At the r2SCAN meta-GGA level, Se substituting for P in KMoPO5Cl in P4/nmm (1 in 4) (remark: doubtful: two programs disagree under PBEsol) shows a substitution energy E_sub of 5.97 eV.
At the r2SCAN meta-GGA level, Zr3Ta3Al2C4 in P3m1 shows an a-axis lattice constant of 3.211 angstrom and a unit-cell edge length c of 19.36 angstrom.
At the DFT (PBEsol) level, neutral antisite Zr on the Pd sublattice (Zr_Pd) (site 1 of 4) in Pd9YZr2 in P4/mmm (24-atom cell, from the pure elements) shows a formation enthalpy of 3.15 eV.
According to HSE06 hybrid DFT, AlCuPdZn in F-43m has a density of electronic states g(E) within roughly 0.2 eV on either side of the Fermi level of 0.225 states/eV per atom and a ⟨v_F⟩ of 14.13 10⁵ m/s.
According to HSE06 hybrid DFT, MoN2Na4OS in P1 has a ΔE_f of -0.93 eV/atom.
At the DFT (PBEsol) level, an In2PdSc(0 0 1) slab in Cmcm (10.9 Å film) shows a surface energy σ of 1.38 J/m2.
According to PET-MAD-S 1.6 (machine-learned potential), Se replacing Te (Se_Te) (6-fold site) in rhombohedral bismuth telluride in R-3m (1 in 21) (remark: doubtful: it includes the strain energy of another functional's geometry) has a substitution energy E_sub of -0.25 eV.
At the r2SCAN+rVV10 level, Pb replacing Lu (Pb_Lu) (7-fold site) in Lu3O7Ta in C2221 (1 in 12) shows a substitution energy E_sub of 7.77 eV.
At the r2SCAN meta-GGA level, a neutral vacant Pb site (Va_Pb) (next to 1 Se and 5 Te) in CdPb2SeTe2 in C2/m (36-atom cell, from the pure elements) (remark: doubtful: the cells may differ in a second way, such as a distortion that only some of them made, so their differences needn't come from the stated change) shows a formation enthalpy of 1.92 eV.
At the DFT (PBEsol) level, an As2InK2Li(1 1 0) slab in Cmce (9.9 Å film) shows an ionization energy of 3.60 eV.
According to r2SCAN+rVV10, Sc4Co3RuC8 in I-42m has an average volume per atom of 10.3 Å³ per atom.
According to SOGGA11, neutral H in an interstitial position (H_i) in bromine monochloride (BrCl) in Cmcm (32-atom cell) has a total magnetic moment per cell of 1 Bohr magnetons and a maximum spin magnetic moment on a single atom of 0.204 Bohr magnetons.